compound, symmetry, case, theory, result
Ni₃Pt₄Ga, I4/mmm, -, r²SCAN, highest magnetic moment on any atom 0.97 Bohr magnetons; μ_0M_s 0.37 T; modulus of the electron spin polarization P(EF) 57 %; FM stabilisation energy against the most favourable competing order 9 meV per magnetic atom
Pd2Te, Pnma, -, r²SCAN, volumetric mass density 9.90 g/cm^3; energy above the lowest-energy combination of other phases 30 meV/atom; energy of cohesion 3.80 eV/atom; density of states at the Fermi level 0.49 per eV per atom
InGa₃Te₄, P6₃mc, -, r2SCAN+rVV10, bulk modulus B0 25 GPa
Mn₂Fe₅Al, R3̄m, (112̄6) facet, r²SCAN, surface energy 2.12 J/m2
Ta₆SiC₃, P2₁/m, -, r²SCAN, net magnetic moment μ 0.00 μB/atom
AgTe2, Pa-3, -, r2SCAN+rVV10, volumetric mass density 7.15 g/cm^3; energy above the lowest-energy combination of other phases 10 meV/atom; energy of cohesion 2.76 eV/atom; density of states at the Fermi level 0.59 per eV per atom
OsSbSe, P2₁/c, -, r²SCAN, "max. principal κL (300 K, BTE, r2SCAN) 23.80 W/(m K); relative increase in r²SCAN κ_lat at room temperature on removing phonon-isotope scattering 3.4 %"
Ni4GaGe3, Pmc21, "(010) surface, no spin", r²SCAN, surface energy 1.31 J/m2